Simulation summary

* triclinic Ba8In3 in #2: r2SCAN average volume per atom 46.5 Å3/atom
* monoclinic AgCa3Cu3 in #12: r2SCAN N_3d(E_F) of Ca in states/(eV·Ca atom) 0.46, N_3d(E_F) of Cu in states/(eV·Cu atom) 0.062, N_4d(E_F) of Ag in states/(eV·Ag atom) 0.035
* orthorhombic B2GaSc2 in #65: r2SCAN 2p orbital population per B atom (occupied states) 2.6, DOS-weighted average of E − E_F over occupied B 2p states -3.60 eV
* trigonal Ta6Ti2W in #164: r2SCAN abs. cross section per particle volume (small sphere in water, 400–700 nm) 17 μm²/μm³, abs. cross section per particle volume (small sphere in water, 700–1350 nm) 4.0 μm²/μm³